{"compound": "gas-phase dissociation NiPr⁺ (rearranged) → CH3CHN⁺ (rearranged) + CH3", "system": "parent molecule: isopropylnitrene", "method": "ωB97M-V//ωB97X-D3(BJ)", "remark": "not checked against measurements", "dissociation energy at 0 K [eV]": 0.89}
{"compound": "the gas-phase dissociation MgCl(SH)⁻ → MgCl⁻ + SH", "method": "ωB97M-V//ωB97X-D3(BJ)", "remark": "not checked against measurements", "dissociation energy at 0 K [eV]": 2.85}
{"compound": "gas-phase dissociation Hacnac⁺ → acnac + H⁺", "system": "parent molecule: 4-methylamino-3-penten-2-one, acnac: the neutral radical of the 4-methylamino-3-penten-2-onato ligand", "method": "ωB97M-V//ωB97X-D3(BJ)", "remark": "not checked against measurements", "dissociation energy at 0 K [eV]": 9.93}
{"compound": "gas-phase dissociation InMe2Cl⁺ → InMe2⁺ + Cl", "method": "ωB97M-V//ωB97X-D3(BJ)", "remark": "not checked against measurements", "dissociation energy at 0 K [eV]": 1.22}
{"compound": "gas-phase dissociation Ru(acac)2(CO)⁻ → Ru(acac)(CO)⁻ + acac", "system": "acac: acetylacetonato", "method": "ωB97M-V//ωB97X-D3(BJ)", "remark": "not checked against measurements; a ground state's spin is unsure", "dissociation energy at 0 K [eV]": 3.66}
{"compound": "Br⁻ + IrOBr3 dissociation channel of isolated IrOBr4⁻", "method": "ωB97M-V//ωB97X-D3(BJ)", "remark": "not checked against measurements", "dissociation energy at 0 K [eV]": 2.13}
{"compound": "breakup of the free negative ion ZrCl2(OH)⁻ into ZrCl(OH)⁻ and Cl fragments", "method": "ωB97M-V//ωB97X-D3(BJ)", "remark": "not checked against measurements", "dissociation energy at 0 K [eV]": 5.30}
{"compound": "dissociation of gas-phase AlClBr⁺ into AlCl⁺ and Br", "method": "ωB97M-V//ωB97X-D3(BJ)", "remark": "not checked against measurements", "dissociation energy at 0 K [eV]": 3.78}